We ran r²SCAN+rVV10 with HSE06 band edges on a Zr_La center in rhombohedral SrLaSbTe (#160) and found that its trap level E_t − E_v (+1/0) is 0.90 eV and its trap depth E_c − E_t (+1/0) is 0.01 eV.

When interstitial Si in wollastonite (CaSiO3) (P-1) is calculated with r²SCAN with HSE06 band edges, the number of unpaired electrons per defect of charge +4 is 0.00, the number of unpaired electrons per defect of charge +2 is 0.00, the number of unpaired electrons per defect of charge +1 is 1, the number of unpaired electrons per defect of charge 0 is 0.00, the number of unpaired electrons per defect of charge -1 is 1 and the number of unpaired electrons per defect of charge -2 is 0.00.